Simulation summary

## Pd3P2S8 (P-3m1), uniaxial strain ε = -3% along [1-100]
PBE+D3(BJ) results
hole conductivity effective mass (directional harmonic mean): 1.144 m_e
E_strain: 1.375 meV per atom
σ_uniaxial (tensile > 0): -0.613 GPa